First-principles data

At the vdW-DF3-opt1 level, tetragonal Cu2InAlS4 (No. 121) (remark: doubtful: it includes the strain energy of another functional's geometry) shows an energy of formation of -0.76 eV per atom.

According to PET-OMat-S (machine-learned potential), triclinic Sc5SeS5 (No. 2) has an energy of formation of -1.87 eV per atom.

At the PET-OMAD-S+D3(BJ) (machine-learned potential) level, trigonal Ca3Mg6Sb2PAs3 (No. 157) shows an energy of formation of -0.88 eV per atom.

At the HSE06 level, Rb2AsOF5 (I4mm) shows an energy of formation of -2.44 eV per atom.

At the LDA level, a 2D form of orthorhombic Sn2Se3Te (No. 31) (1 ML) (remark: doubtful: it includes the strain energy of another functional's geometry) shows an energy of formation of -0.18 eV per atom.

At the r2SCAN level, monoclinic Ga4SiO8 (No. 12) shows an energy of formation of -2.24 eV per atom.

According to r2SCAN, La4Ag2As4SO (Cm) has an energy of formation of -1.63 eV per atom.

According to LDA+SOC, trigonal Ca2IrZn6 (No. 164) has an energy of formation of -0.32 eV per atom.